Relaxed structures from a DFT study of MoO2(acac)2 adsorbed on Mo(110) precovered with 9.1 NH per nm²

They can include metastable forms and reference structures, such as a clean host or a free molecule. Learned potentials proposed many of the starting structures, and made any amorphous part.

A slab (C10H30Mo101N16O6), relaxed in rev-vdW-DF2 with the first 50 atoms held:
163
Lattice="13.6343 0 0 -4.5448 12.8545 0 0 0 25" pbc="T T F"
Mo 0 0 6
Mo 2.727 0 6
Mo 5.454 0 6
Mo 8.181 0 6
Mo 10.907 0 6
Mo -0.909 2.571 6
Mo 1.818 2.571 6
Mo 4.545 2.571 6
Mo 7.272 2.571 6
Mo 9.998 2.571 6
Mo -1.818 5.142 6
Mo 0.909 5.142 6
Mo 3.636 5.142 6
Mo 6.363 5.142 6
Mo 9.089 5.142 6
Mo -2.727 7.713 6
Mo 0 7.713 6
Mo 2.727 7.713 6
Mo 5.454 7.713 6
Mo 8.181 7.713 6
Mo -3.636 10.284 6
Mo -0.909 10.284 6
Mo 1.818 10.284 6
Mo 4.545 10.284 6
Mo 7.272 10.284 6
Mo 0.909 1.286 8.226
Mo 3.636 1.286 8.226
Mo 6.363 1.286 8.226
Mo 9.089 1.286 8.226
Mo 11.816 1.286 8.226
Mo 0 3.856 8.226
Mo 2.727 3.856 8.226
Mo 5.454 3.856 8.226
Mo 8.181 3.856 8.226
Mo 10.907 3.856 8.226
Mo -0.909 6.427 8.226
Mo 1.818 6.427 8.226
Mo 4.545 6.427 8.226
Mo 7.272 6.427 8.226
Mo 9.999 6.427 8.226
Mo -1.818 8.998 8.226
Mo 0.909 8.998 8.226
Mo 3.636 8.998 8.226
Mo 6.363 8.998 8.226
Mo 9.089 8.998 8.226
Mo -2.727 11.569 8.226
Mo 0 11.569 8.226
Mo 2.727 11.569 8.226
Mo 5.454 11.569 8.226
Mo 8.181 11.569 8.226
Mo 4.58 2.535 10.433
Mo -0.888 2.552 10.447
Mo -1.73 5.146 10.446
Mo 6.455 5.144 10.446
Mo 0.999 5.164 10.419
Mo 8.203 7.71 10.447
Mo 1.786 10.284 10.433
Mo 4.511 10.302 10.443
Mo 7.251 10.273 10.401
Mo 9.981 10.274 10.421
Mo -1.893 12.83 10.444
Mo 3.587 12.834 10.433
Mo 10.838 0.003 10.474
Mo 1.84 2.517 10.46
Mo 7.3 2.536 10.46
Mo 10.03 2.562 10.463
Mo 3.728 5.119 10.471
Mo 9.178 5.14 10.457
Mo -2.699 7.724 10.465
Mo 0.029 7.722 10.451
Mo 2.754 7.73 10.463
Mo 5.479 7.724 10.472
Mo -0.935 10.291 10.476
Mo 0.843 12.82 10.46
Mo 9.043 12.843 10.502
Mo 3.066 3.817 12.634
Mo 0.411 3.971 12.632
Mo 8.072 11.543 12.573
Mo 3.364 1.143 12.747
Mo 8.743 1.222 12.687
Mo 6.01 1.264 12.665
Mo 11.561 1.271 12.731
Mo 5.901 3.863 12.663
Mo 8.644 3.865 12.698
Mo 11.356 3.892 12.687
Mo 1.983 6.409 12.743
Mo 4.699 6.36 12.743
Mo -1.886 8.905 12.687
Mo 3.565 8.928 12.666
Mo 9.001 8.943 12.712
Mo 6.256 8.951 12.655
Mo 2.626 11.51 12.72
Mo -0.159 11.552 12.671
Mo 5.367 11.572 12.697
Mo 0.683 1.33 12.761
Mo -0.75 6.417 12.751
Mo 7.437 6.382 12.761
Mo 10.153 6.382 12.758
Mo 0.833 8.998 12.781
Mo -2.822 11.447 12.761
N 7.315 2.535 13.732
N 4.529 2.617 13.706
N -0.789 2.668 13.734
N 10.072 2.511 13.755
N 4.891 8.078 13.938
N 3.293 5.403 13.95
N 6.029 5.442 13.992
N 0.59 5.486 13.993
N 8.764 5.458 14.024
N 11.499 5.481 14.011
N -0.573 8.093 14.002
N 2.193 8.073 13.977
N 7.579 8.099 13.951
N 10.339 8.081 13.962
O 9.319 10.604 13.95
N 1.228 10.719 13.994
N 3.998 12.422 14.005
O 6.846 12.475 14.005
H 4.559 2.668 14.731
C -1.662 12.197 14.731
C 2.486 0.809 14.803
O 1.067 1.002 14.782
H 7.285 2.535 14.764
H 10.055 2.512 14.785
H -0.758 2.633 14.764
H -0.549 12.105 14.787
Mo 8.775 12.326 14.913
H 3.346 5.351 14.974
H 6.072 5.424 15.018
H 0.622 5.456 15.019
H 8.803 5.498 15.05
H 11.55 5.501 15.036
H -0.586 7.977 15.02
H 2.302 8.03 14.997
H 4.968 7.994 14.956
H 7.628 8.129 14.975
H 10.361 8.078 14.988
H 1.297 10.649 15.016
H 4.074 12.427 15.03
C -2.235 11.341 15.74
H -0.56 9.985 15.836
H 2.792 2.594 16.007
O 7.583 10.949 15.975
C 2.993 1.511 16.055
H 5.055 9.826 16.127
O 12.542 0.893 16.215
H 4.074 1.348 16.198
O -3.411 11.55 16.198
C -1.436 10.273 16.427
H -2.066 9.393 16.625
C 6.549 11.225 16.681
H 11.007 2.916 16.815
C 11.464 0.821 16.916
H 2.469 1.114 16.944
C 5.673 10.047 17.016
C 6.176 12.506 17.123
H 6.293 9.163 17.222
H -1.102 10.665 17.404
C 11.049 2.113 17.569
H 5.284 12.581 17.745
H 5.008 10.245 17.866
H 10.077 2.034 18.072
H 11.81 2.412 18.307

A slab (C10H30Mo101N16O6), relaxed in rev-vdW-DF2 with the first 50 atoms held:
163
Lattice="13.6343 0 0 -4.5448 12.8545 0 0 0 25" pbc="T T F"
Mo 0 0 6
Mo 2.727 0 6
Mo 5.454 0 6
Mo 8.181 0 6
Mo 10.907 0 6
Mo -0.909 2.571 6
Mo 1.818 2.571 6
Mo 4.545 2.571 6
Mo 7.272 2.571 6
Mo 9.998 2.571 6
Mo -1.818 5.142 6
Mo 0.909 5.142 6
Mo 3.636 5.142 6
Mo 6.363 5.142 6
Mo 9.089 5.142 6
Mo -2.727 7.713 6
Mo 0 7.713 6
Mo 2.727 7.713 6
Mo 5.454 7.713 6
Mo 8.181 7.713 6
Mo -3.636 10.284 6
Mo -0.909 10.284 6
Mo 1.818 10.284 6
Mo 4.545 10.284 6
Mo 7.272 10.284 6
Mo 0.909 1.286 8.226
Mo 3.636 1.286 8.226
Mo 6.363 1.286 8.226
Mo 9.089 1.286 8.226
Mo 11.816 1.286 8.226
Mo 0 3.856 8.226
Mo 2.727 3.856 8.226
Mo 5.454 3.856 8.226
Mo 8.181 3.856 8.226
Mo 10.907 3.856 8.226
Mo -0.909 6.427 8.226
Mo 1.818 6.427 8.226
Mo 4.545 6.427 8.226
Mo 7.272 6.427 8.226
Mo 9.999 6.427 8.226
Mo -1.818 8.998 8.226
Mo 0.909 8.998 8.226
Mo 3.636 8.998 8.226
Mo 6.363 8.998 8.226
Mo 9.089 8.998 8.226
Mo -2.727 11.569 8.226
Mo 0 11.569 8.226
Mo 2.727 11.569 8.226
Mo 5.454 11.569 8.226
Mo 8.181 11.569 8.226
Mo 8.209 0.007 10.435
Mo 4.51 2.558 10.436
Mo 0.814 5.143 10.426
Mo 3.535 5.133 10.45
Mo 6.27 5.148 10.443
Mo 8.995 5.132 10.447
Mo 11.724 5.13 10.444
Mo -0.015 7.723 10.433
Mo 8.169 7.728 10.441
Mo -3.557 10.289 10.406
Mo 1.868 10.309 10.444
Mo 4.6 10.324 10.442
Mo 7.338 10.29 10.409
Mo 5.457 0.005 10.478
Mo 10.925 -0.001 10.472
Mo 1.779 2.534 10.474
Mo 7.239 2.562 10.47
Mo 9.973 2.566 10.461
Mo 12.696 2.558 10.461
Mo -2.729 7.727 10.451
Mo 2.696 7.757 10.472
Mo 5.432 7.75 10.465
Mo -0.827 10.317 10.47
Mo -4.515 12.848 10.506
Mo -1.813 12.851 10.47
Mo -1.441 8.987 12.641
Mo 9.426 9.01 12.632
Mo 8.319 11.54 12.604
Mo 6.384 1.387 12.677
Mo -0.142 3.891 12.731
Mo 2.567 3.941 12.671
Mo 5.271 3.918 12.728
Mo -1.379 6.379 12.674
Mo 1.346 6.445 12.673
Mo 4.069 6.444 12.68
Mo 6.802 6.408 12.678
Mo 9.522 6.398 12.684
Mo 6.669 9.048 12.652
Mo 1.248 9.118 12.721
Mo 3.999 9.068 12.67
Mo 0.108 11.615 12.695
Mo 5.641 11.611 12.703
Mo 2.896 11.656 12.721
Mo 0.931 1.26 12.808
Mo 3.645 1.343 12.793
Mo 9.106 1.336 12.754
Mo 11.851 1.351 12.752
Mo 7.989 3.911 12.769
Mo 10.703 3.877 12.766
Mo -2.523 11.485 12.771
N -0.053 7.723 13.728
N 5.394 7.736 13.725
N 10.851 7.732 13.706
N 2.671 7.77 13.729
N 8.103 7.755 13.714
N -0.393 2.308 13.946
O 9.64 10.574 13.946
N 7.762 2.226 13.982
N 10.512 2.216 14.006
N 5.069 2.257 13.96
N -1.507 4.811 13.982
N 1.251 4.81 13.973
N 3.924 4.837 13.966
N 6.643 4.847 14.006
N 9.383 4.831 14.025
N 1.554 10.746 14.014
N 4.291 12.476 13.994
O 7.154 12.511 13.988
H 8.124 7.795 14.744
H 10.853 7.756 14.738
C -1.301 12.149 14.727
O 1.445 0.929 14.812
H -0.071 7.684 14.758
H 5.424 7.722 14.755
H 2.709 7.758 14.761
H -0.185 12.055 14.77
C 2.85 0.753 14.861
H 7.683 2.242 15.006
H 10.489 2.203 15.032
H -0.394 2.302 14.973
H 5.107 2.364 14.976
H -1.534 4.801 15.009
H 1.252 4.775 15
H 3.851 4.832 14.991
H 6.578 4.842 15.031
H 9.328 4.797 15.05
H 1.636 10.779 15.038
Mo 9.135 12.235 14.961
H 4.344 12.565 15.016
H -0.242 9.807 15.605
C -1.869 11.228 15.681
H 5.322 9.801 15.859
O 7.87 10.834 15.875
C 3.324 1.379 16.167
H 3.172 2.471 16.16
C -1.093 10.071 16.244
O -3.032 11.423 16.185
O 12.947 0.704 16.374
H 4.386 1.165 16.361
H -1.751 9.199 16.38
C 6.839 11.082 16.601
C 5.904 9.919 16.794
H 6.479 8.994 16.948
H 2.739 0.963 17.007
C 11.874 0.615 17.087
H 11.449 2.718 17.188
H -0.719 10.355 17.244
C 6.53 12.326 17.178
H 5.208 10.07 17.628
H 5.643 12.379 17.809
C 11.534 1.855 17.87
H 10.601 1.747 18.435
H 12.354 2.084 18.569

A slab (H16Mo100N16), relaxed in rev-vdW-DF2 with the first 50 atoms held:
132
Lattice="13.6343 0 0 -4.5448 12.8545 0 0 0 25" pbc="T T F"
Mo 0 0 6
Mo 2.727 0 6
Mo 5.454 0 6
Mo 8.181 0 6
Mo 10.907 0 6
Mo -0.909 2.571 6
Mo 1.818 2.571 6
Mo 4.545 2.571 6
Mo 7.272 2.571 6
Mo 9.998 2.571 6
Mo -1.818 5.142 6
Mo 0.909 5.142 6
Mo 3.636 5.142 6
Mo 6.363 5.142 6
Mo 9.089 5.142 6
Mo -2.727 7.713 6
Mo 0 7.713 6
Mo 2.727 7.713 6
Mo 5.454 7.713 6
Mo 8.181 7.713 6
Mo -3.636 10.284 6
Mo -0.909 10.284 6
Mo 1.818 10.284 6
Mo 4.545 10.284 6
Mo 7.272 10.284 6
Mo 0.909 1.286 8.226
Mo 3.636 1.286 8.226
Mo 6.363 1.286 8.226
Mo 9.089 1.286 8.226
Mo 11.816 1.286 8.226
Mo 0 3.856 8.226
Mo 2.727 3.856 8.226
Mo 5.454 3.856 8.226
Mo 8.181 3.856 8.226
Mo 10.907 3.856 8.226
Mo -0.909 6.427 8.226
Mo 1.818 6.427 8.226
Mo 4.545 6.427 8.226
Mo 7.272 6.427 8.226
Mo 9.999 6.427 8.226
Mo -1.818 8.998 8.226
Mo 0.909 8.998 8.226
Mo 3.636 8.998 8.226
Mo 6.363 8.998 8.226
Mo 9.089 8.998 8.226
Mo -2.727 11.569 8.226
Mo 0 11.569 8.226
Mo 2.727 11.569 8.226
Mo 5.454 11.569 8.226
Mo 8.181 11.569 8.226
Mo 0.993 5.16 10.434
Mo -0.914 10.27 10.437
Mo 1.801 10.278 10.427
Mo 7.271 10.29 10.43
Mo 9.992 10.286 10.424
Mo -1.889 12.829 10.41
Mo 3.589 12.841 10.446
Mo 13.563 0.002 10.459
Mo 1.829 2.531 10.457
Mo 4.563 2.529 10.451
Mo 7.304 2.534 10.468
Mo -0.903 2.55 10.453
Mo 10.023 2.562 10.454
Mo 3.722 5.119 10.472
Mo 6.449 5.133 10.459
Mo 9.177 5.144 10.463
Mo -1.734 5.151 10.46
Mo -2.694 7.734 10.482
Mo 0.027 7.725 10.46
Mo 2.757 7.725 10.461
Mo 5.488 7.723 10.474
Mo 8.214 7.727 10.473
Mo 4.528 10.301 10.455
Mo 0.852 12.809 10.453
Mo 6.292 12.852 10.46
Mo -2.851 11.538 12.545
Mo 3.417 1.156 12.648
Mo 0.771 1.302 12.636
Mo 5.422 11.517 12.627
Mo 8.091 11.546 12.569
Mo -0.175 11.566 12.598
Mo 6.044 1.244 12.661
Mo 8.815 1.16 12.707
Mo 11.617 1.25 12.678
Mo 3.077 3.816 12.661
Mo 5.907 3.836 12.699
Mo 8.664 3.83 12.705
Mo 0.424 3.947 12.67
Mo 11.391 3.882 12.712
Mo 3.545 8.911 12.676
Mo -1.952 8.984 12.713
Mo 6.248 8.951 12.701
Mo 8.958 8.967 12.71
Mo 2.613 11.484 12.724
Mo -0.75 6.441 12.76
Mo 1.973 6.406 12.754
Mo 4.697 6.352 12.758
Mo 7.427 6.35 12.764
Mo 10.147 6.38 12.762
Mo 0.807 9.009 12.769
N 7.346 2.503 13.748
N 10.129 2.487 13.745
N -0.688 2.515 13.76
N 4.512 2.565 13.754
N 3.289 5.403 13.968
N 6.028 5.427 14.011
N 8.765 5.436 14.022
N 0.579 5.487 14.007
N 11.497 5.484 14.007
N -0.613 8.129 13.999
N 2.161 8.082 13.981
N 4.87 8.071 13.963
N 7.587 8.08 13.966
N 10.302 8.105 13.969
N 1.141 10.763 13.972
N 4.054 12.324 13.984
H -0.728 2.525 14.788
H 4.519 2.548 14.783
H 7.31 2.503 14.779
H 10.125 2.493 14.777
H 3.338 5.355 14.993
H 6.066 5.42 15.037
H 0.612 5.486 15.033
H 8.801 5.465 15.049
H 11.55 5.485 15.033
H 2.262 8.048 15.002
H 4.918 8.015 14.986
H 7.642 8.018 14.988
H 10.358 8.042 14.991
H -0.604 8.075 15.024
H 1.108 10.71 14.996
H 4.073 12.29 15.01
